{"formula": "(0 1 0) orthorhombic NaNO₂ surface", "sg": "Imm2", "case": "film thickness 5.5 Å", "xc": "r²SCAN", "EA [eV]": 3.71}
{"formula": "(1 1 0) tetragonal RuCo₃Al₄ surface", "sg": "P4/mmm", "case": "film thickness 6.1 Å", "xc": "GGA-PBEsol", "average nearest-neighbor distance [Å]": 2.443, "film thickness measured between the outermost atomic centers [Å]": 4.165, "shortest interatomic distance [Å]": 2.371}
{"formula": "monoclinic SnGeSi₁₈", "sg": "Cm", "xc": "r²SCAN", "remark": "doubtful", "CBM effective mass [m_e]": 0.27}
{"formula": "FeB-type HfSi", "sg": "Pnma", "case": "(100) surface, 10.2 Å film", "xc": "GGA-PBEsol", "vacuum work function [eV]": 2.86}
{"formula": "(1 1 0) zinc-blende AlAs surface", "sg": "F4̄3m", "case": "film thickness 10.1 Å", "xc": "LDA", "remark": "doubtful: it includes the strain energy of another functional's geometry", "surface energy σ [J m⁻²]": 0.90}
{"formula": "(1 0 0) orthorhombic CaH₂ surface", "case": "film thickness 8.9 Å", "xc": "r²SCAN+D4", "EA [eV]": 2.05}
{"formula": "monoclinic Mg₆SeSTe₄", "sg": "Cm", "xc": "PET-OMat-S (machine-learned potential)", "volume per atom [Å^3/atom]": 24.2}
{"formula": "Ga3AsP2O12", "sg": "C2", "xc": "LDA", "remark": "doubtful: it includes the strain energy of another functional's geometry", "energy relative to the composition-weighted average of GaPO₄ and GaAsO₄ in their P3121 forms [meV atom⁻¹]": 1.245}
{"formula": "Cu", "sg": "Fm-3m", "xc": "GGA-PBEsol", "average DOS within approximately ±0.4 eV of the Fermi level [states/eV per atom]": 0.328, "free-carrier plasma energy averaged over all directions [eV]": 8.838, "bulk resistivity × MFP, directional mean [10⁻¹⁶ Ω m²]": 6.766, "lab value": "plasma energy = 9.04 eV (unscreened Drude value)"}
{"formula": "triclinic In₂Ga₄ScAlO₁₂", "sg": "P1", "xc": "SevenNet-0 (machine-learned potential)", "incompressibility [GPa]": 139}
{"formula": "rutile-type CoF₂", "case": "Cu substituting for Co, -1.6% biaxial strain in the (001) plane, 1/8 doping", "xc": "GGA-PBEsol", "calculated energy gap between occupied and unoccupied states [eV]": 0.000}
{"formula": "rock-salt CaSe", "sg": "Fm-3m", "xc": "revTPSS", "calculated electronic band gap [eV]": 2.16, "lab value": "band gap = 3.85 eV (NaCl structure, 2 K, indirect, X-Gamma)"}